Ni2AlGe3 (space group C2221) by WC → theoretical band gap 0.00 eV
SrGe2Sb2 (space group C2/m) by N12 → theoretical band gap 0.00 eV
(001)-oriented Co1 Ge1 Zr2 surface (space group P2_1/m), 13.7 Å thick film by HISS → theoretical band gap 0.00 eV
Bi4 Rh1 Zn1 (space group P4/mmm) by r²SCAN → theoretical band gap 0.00 eV